Formula & System & Functional & Remark & (0/-1) charge transition level above the VBM of monoclinic HfO$_{2}$ [eV] \\
\hline
interstitial hydrogen close to the interface of m-HfO$_{2}$(001) with amorphous SiO$_{2}$ & 1.6 Å deep in the amorphous SiO$_{2}$ measured from interface #1, number of bonds: 1 to O for charge +1 e, 1 to Si for charge -1 e & r2SCAN meta-GGA & one site in one model; a metastable level in HSE06; includes a wider rearrangement of the stack; the H stays a proton, with its electrons on the stack's own atoms; the same calculation in HSE06 missed its lab check & 2.32 \\